1. tetragonal Al$_{4}$Ce in I4/mmm: DFT-r2SCAN K$_{0}$ 79 GPa
2. orthorhombic Sc$_{2}$TeSe$_{2}$ in Immm: r²SCAN+rVV10 K$_{0}$ 49 GPa
3. triclinic MoScO$_{4}$ in P$\bar{1}$: DFT-r2SCAN K$_{0}$ 179 GPa
4. monoclinic Sc$_{3}$SiTe$_{2}$ in C2/m: DFT-r2SCAN K$_{0}$ 70 GPa
5. triclinic Ca$_{11}$SnO$_{12}$F$_{12}$ in P1: DFT-r2SCAN K$_{0}$ 89 GPa
6. triclinic In$_{11}$Sb$_{3}$O$_{24}$ in P1: DFT-r2SCAN K$_{0}$ 174 GPa
7. V12CuGe3 in Pmmm: DFT-PBEsol K$_{0}$ 199 GPa
8. tetragonal PbPd$_{9}$Ti$_{2}$ in P4/mmm: DFT-r2SCAN K$_{0}$ 174 GPa
9. triclinic AuGd$_{3}$O$_{6}$ in P$\bar{1}$: DFT-r2SCAN K$_{0}$ 145 GPa
10. BaMo(AsO4)2 in C2/m: DFT-r2SCAN K$_{0}$ 58 GPa
11. orthorhombic CuCoHf$_{2}$Ge$_{2}$ in Pmc2$_{1}$: DFT-r2SCAN K$_{0}$ 154 GPa
12. orthorhombic ScTe$_{2}$ in Pnma: r²SCAN+rVV10 K$_{0}$ 40 GPa
13. Fe3Ni6Ga in Cmmm: DFT-r2SCAN K$_{0}$ 197 GPa
14. MgHg4Te5 in I-4: DFT-r2SCAN K$_{0}$ 39 GPa
15. tetragonal Mg$_{2}$CaSi$_{2}$ in P4/mmm: DFT-r2SCAN K$_{0}$ 59 GPa
16. tetragonal GaZnCuS$_{3}$ in I$\bar{4}$2d: r²SCAN+rVV10 K$_{0}$ 87 GPa
17. LiPbInO4 in Imma, no. 74: r²SCAN+rVV10 K$_{0}$ 95 GPa
18. rhombohedral Al$_{2}$Mg$_{15}$Ba$_{2}$ in R$\bar{3}$m: DFT-r2SCAN K$_{0}$ 35 GPa
19. orthorhombic Cu$_{7}$CaSr$_{8}$F$_{32}$ in Immm: r²SCAN+U K$_{0}$ 71 GPa
20. Hf2BBi in P63/mmc: DFT-PBEsol K$_{0}$ 120 GPa
21. hexagonal Al$_{3}$Ca$_{2}$Si in P6/mmm: DFT-r2SCAN K$_{0}$ 50 GPa
22. orthorhombic AlYbB$_{4}$ in Pbam: DFT-PBEsol K$_{0}$ 179 GPa
23. GdInO3 in P63cm: r²SCAN+rVV10 K$_{0}$ 158 GPa
24. NiIrCl6 in P-31c: r²SCAN+rVV10 K$_{0}$ 28 GPa
25. tetragonal NbTaO$_{4}$ in I4$_{1}$/a: DFT-r2SCAN K$_{0}$ 253 GPa
26. monoclinic Sn$_{4}$Ca$_{7}$LiSe$_{16}$ in C2/m: DFT-r2SCAN K$_{0}$ 35 GPa
27. Ag2CdGeTe3Se in P1: DFT-r2SCAN K$_{0}$ 43 GPa
28. orthorhombic MoYN$_{2}$ in Pnma: DFT-r2SCAN K$_{0}$ 225 GPa
29. RuPt3 in P4/nmm: DFT-r2SCAN K$_{0}$ 286 GPa
30. tetragonal GaCrV$_{6}$ in I4/mmm: DFT-r2SCAN K$_{0}$ 195 GPa
31. triclinic Ti$_{2}$AlCa$_{3}$Si$_{3}$O$_{14}$F in P$\bar{1}$: DFT-r2SCAN K$_{0}$ 137 GPa
32. Bi2MgSnO6 in P21/c, no. 14: DFT-r2SCAN K$_{0}$ 146 GPa